SrAu₂O₄ (strontium gold oxide) (No. 88), Auᵢ | HSE06 | transition level above valence band (+1/0): 2.56 eV | transition level below conduction band (+1/0): 0.70 eV | transition level above valence band (0/-1): 2.95 eV | transition level below conduction band (0/-1): 0.30 eV